DFT results

* NdZnAsO [P4/nmm], (101) surface, 3.6 Å film: DFT-PBEsol electron affinity χ 3.72 eV